Calculated properties

Within RPBE-D3//r²SCAN+rVV10, Hf(NMe2)4 adsorbed on GaAs(110), with one OH on each top Ga and one H on each top As (coverage 0.74 per nm², intact) (remark: not checked against measurements; the surface is metastable, as it has a lower form; at best metastable, as a reacted form is lower in r2SCAN+rVV10; a bond of the surface opens) is found to have an adsorption energy (negative if bound) of -1.52 eV. V_O + H near the interface of a-Hf0.5Zr0.5O2 on a-SiO2 (0.3 Å into the amorphous Hf0.5Zr0.5O2 from interface 1) was studied in TASK (remark: one site in one model; a metastable level in HSE06; includes a wider rearrangement of the stack; its depth differs with its charge; the same calculation in HSE06 missed its lab check), where its E_t − E_v (0/-1), a-Hf0.5Zr0.5O2 equals 2.75 eV. Within r2SCAN meta-GGA, an O atom (bonded to 2 In and 2 Zn; 2.35 Å from the defect) at interstitial H (charge -1; as H on metal; nearest metals Zn at 1.9 Å, In at 1.9 Å, Zn at 2.1 Å, Zn at 2.2 Å and In at 3.4 Å) in a-InGaZnO (In:Ga:Zn = 2:1:3) (remark: not checked against measurements; a learned potential made the glass; usually not the lowest form at this charge; includes a lasting rearrangement of the glass; without the cell's charged background, about 0.2 eV higher per unit of positive charge; with the core hole its sign may differ) is found to have an initial-state O 1s core-level shift (CLS) from the mean O binding energy in the defect-free film of -0.22 eV and an initial-state O 1s core-level binding energy shift relative to the same atom in the defect-free structure of -0.22 eV. Within r²SCAN+rVV10, the band of the Ru-O stretch of O bonded to Ru and W (one mode per cell) at the reacting site after the step WF6 → WF5* + F* on Ru(0001), with a quarter layer of O in hcp hollows (2×2) (1.0 nm² cell) (remark: the product may have lower forms) is found to have a mean bond distance of the stretching bonds of 2.044 Å, a Cartesian IFC between the bonded atoms in the bond direction of 4.4 eV/Å² and a fraction of the band's vibrational character from the assigned motion of 78 %. The ligand transfer F* + BI3 → I* + BFI2, which hands I to a top Zn atom (originally bonded to 4 F and 1 O) on F-terminated wurtzite ZnO(10-10) with 11.9 F/nm² (1.34 nm² cell) was studied in r²SCAN+rVV10 (remark: this method missed its lab check on barriers; a higher saddle may lie on the way; the surface is metastable, as it has a lower form), where its intrinsic activation energy (relative to the adsorbed reactant) equals 0.11 eV, its transition-state energy relative to the separated reactants equals -1.40 eV and its reverse barrier height referenced to the adsorbed products equals 0.24 eV. Within RPBE//r²SCAN+rVV10, the reaction N(surface) + 3/2 F2(g) → 3 F(surface) + 1/2 N2(g) on originally bare NbN(100) in which 1.3 N per nm² were replaced by 3 F apiece (0.78 nm² cell) (remark: not checked against measurements) is found to have an average ΔE of reaction over the coverage range from zero to the present coverage of -10.82 eV. the wet-etch step in which HF in water breaks the Al-As bond of the AlAs cluster model Al(OH)2(H2O)-AsH2 (3 further explicit waters, etchant at 1 mol/L, a path on which the metal first binds the new group) was studied in LC-ωPBE-D3(BJ)/SMD//B3LYP-D4 (remark: this method missed its lab check; the change with temperature is unreliable; the metal has fewer neighbors than in many solids, so may react far more easily than its film; the metal may hold too few waters; ωB97M-V's barriers on metals are below measured ones), where its log10 of the per-bond transition state theory rate in s⁻¹ at 80 °C in 1 M etchant equals 6.1. HfNF2(a) → HfNF(a) + F(a) on HfN(100)-Hf/N was studied in harmonic transition-state theory on r²SCAN+rVV10//rev-vdW-DF2 (remark: the same calculation in rev-vdW-DF2 missed its lab check on barriers), where its log10 k_fwd (s⁻¹) at 200 °C equals 1.0, its log10 k_fwd (s⁻¹) at 300 °C equals 3.1, its log10 k_fwd (s⁻¹) at 400 °C equals 4.6 and its log10 of the reverse rate constant in s⁻¹ at 300 °C, per site at unit coverages equals 4.6.